Simulation summary

vdW-DF2 gives CpZr(NMe2)3 adsorbed on clean Cu(100) (adsorbed without dissociation, 0.99/nm²) (remark: the same calculation in r2SCAN+rVV10 missed its lab check) an adsorption energy (negative if bound) of -0.77 eV.
r2SCAN+rVV10//rev-vdW-DF2 predicts that Sc(Me-amd)Cp2 adsorbed on Al/Sc-terminated Al3Sc(111) precovered with 6.9 H per nm² (2.03 nm² cell, Me-amd: N,N'-dimethylacetamidinate) (remark: the same calculation in rev-vdW-DF2 missed its lab check on clean surfaces; the search may have missed a lower arrangement of the layer) has an adsorption energy E_ads (negative = bound) of -0.93 eV and a change in E_ads with respect to the pristine surface (positive = less strongly bound) of 0.36 eV.